Y3Zn2Al7 (R-3m), neutral Al-on-Zn antisite defect (Al_Zn), 48-atom supercell / DFT (r2SCAN) / mean outward displacement of first-shell atoms from the defect site: 0.038 Å / maximum displacement of a host atom from its unrelaxed position: 0.042 Å
Ag2SnSb (P21/m), neutral Sn-on-Ag antisite (site 1 of 2), 32-atom cell / DFT (r2SCAN) / mean outward displacement of first-shell atoms from the defect site: 0.133 Å / maximum displacement of a host atom from its unrelaxed position: 0.308 Å
Ca4MgAu (F-43m), Li on the Mg site (Li_Mg), 1 out of 4 / DFT (r2SCAN) / lattice parameter along the a axis: 14.65 Å / doped-site bond distance d_avg, averaged over the 12 nearest neighbours: 3.567 Å / relative change in volume per atom: 0.246 %
ordered Sn0.4375Si0.5625 (Cm), neutral missing Si atom (v_Si) (site 4 of 9), 48-atom supercell / SOGGA11 (remark: doubtful: a label or description may not fit the structure that was computed) / total magnetization of the cell: 0.002 μB / largest local magnetic moment (spin contribution): 0.000 μB
IrPd2Ge4 (P-1) / DFT (r2SCAN) / lattice parameter along the a axis: 3.312 Å / lattice parameter b: 6.355 Å / lattice constant c: 6.379 Å / theoretical density: 9.864 g cm⁻³ / average distance from each atom to its closest neighbor: 2.505 Å / mean interatomic distance between iridium and its 6 nearest neighbouring atoms: 2.499 Å
Ba3Cu2Si4 (C2/m), (001) surface, 8.7 Å film / WC / theoretical Eg: 0.00 eV
Tl2ZnF4 (I4/mmm), (100) slab, 8.2-Å-thick slab / DFT (r2SCAN) / surface energy: 0.29 J m-2
Lu2O2Se (P63/mmc) / DFT (PBEsol) / Debye temperature from elastic constants: 351.2 K
Rh2AgSn4 (R-3m), Pt on the Rh site (Pt_Rh), 1 out of 8 / hybrid DFT (HSE06) / electronic density of states near the Fermi level (within about 0.4 eV): 0.328 states/eV per atom
Sr3Ca2Sb3 (P63/mcm), neutral O interstitial defect (O_i), 32-atom supercell / HSEsol / electronic density of states near the Fermi level (within about 0.4 eV): 0.184 states/eV per atom
MgCdZn2O4 (Amm2), Mn on the Zn site (Mn_Zn), 1 out of 8 / DFT (r2SCAN) / total magnetization of the cell: 5 μB / largest local magnetic moment (spin contribution): 4.395 μB
Nb3CN2 (P21), (110) slab, 8.8-Å-thick slab / hybrid DFT (HSE06) / electronic density of states near the Fermi level (within about 0.2 eV): 0.332 states/eV per atom
Ta2Nb2V3C7 (R-3m), Si on the C site (Si_C) (next to 6 V), x_Si = 4.76% / r2SCAN+SOC / electronic density of states near the Fermi level (within about 0.4 eV): 0.473 states/eV per atom
Bi2Se2Te, S substituting for Se (3-fold site) in a sheet, 7.14% S / hybrid DFT (HSE06) / thickness between the outermost atoms: 7.083 Å / doped-site bond distance d_avg, averaged over the 3 nearest neighbours: 2.737 Å / relative change in area per atom: -0.272 %
Ti2C (Fd-3m), Ba on the Ti site (Ba_Ti), x_Ba = 3.12% / DFT (r2SCAN) / lattice parameter along the a axis: 8.682 Å / doped-site bond distance d_avg, averaged over the 3 nearest neighbours: 2.675 Å / relative change in volume per atom: 2.139 %
Ag3Zn3Al (P63/m), (0001) slab, 8.9-Å-thick slab / DFT (PBEsol) / theoretical Eg: 0.00 eV
Cs2MgCl4 (I4/mmm), (100) slab, 5.1-Å-thick slab / hybrid DFT (HSE06) / theoretical Eg: 5.59 eV
Hf2PtNiSi2 (R3m) / HSE12s / theoretical lowest direct bandgap: 1.699 eV / mh* (harmonic average over directions): 0.521 m₀
ScHfAu4 (C2/m), (010) surface, 8.8 Å film / DFT (PBEsol) / electronic density of states near the Fermi level (within about 0.2 eV): 0.549 states/eV per atom
Ag2SiTe3 (Cmc21), (010) slab, 11.4-Å-thick slab / mTASK / theoretical Eg: 1.52 eV
InAl4PAs4 (R3m), Ge substituting for As (site 3 of 4), 1 in 16 / DFT (PBEsol) / substitutional energy: 1.59 eV
Hf3S2SeTe3 (P31m), neutral Se-on-Te antisite defect (Se_Te), 27-atom supercell, referenced to the pure elements / MS0 (remark: doubtful: it includes the strain energy of another functional's geometry) / E_f: -0.83 eV
GeSe (R-3m), 2D slab, 1-layer slab / hybrid DFT (HSE06) (remark: doubtful: it includes the strain energy of another functional's geometry) / formation enthalpy: -0.17 eV/atom
Au3SbBi2 (Cmcm), (100) slab, 20.4-Å-thick slab / hybrid DFT (HSE06) / electron work function: 4.28 eV